Computed values

MnAu5 (Pmmn), (011) surface plane by DFT-r2SCAN => work function 4.80 eV
GaSiO3 (P-31m) by HSE06 with independent particles, at 248 nm => birefringence at 248 nm, if that lies below the direct gap, on HSE06's bands 0.149, refractive index at 248 nm, if that lies below the direct gap, on HSE06's bands 1.96